{"formula": "bismuth chloride (BiCl₃)", "sg": "No. 160", "xc": "r2SCAN+rVV10", "magnetic moment [μB/atom]": 0.0}
{"formula": "Cr2SiO4", "sg": "Fddd", "xc": "HSE06 hybrid DFT", "magnetic moment [μB/atom]": 0.0}
{"formula": "Zr₃Fe₄Sn₄", "sg": "No. 62", "xc": "r2SCAN meta-GGA", "magnetic moment [μB/atom]": 0.0}
{"formula": "CaGeN2", "sg": "I-42d", "xc": "r2SCANh", "magnetic moment [μB/atom]": 0.0}